DFT results

Calculations on tetragonal HoCuAsO [P4/nmm] with DFT-r2SCAN (remark: 4f moments left out) yield a net magnetic moment μ of 0.00 μ_B/atom.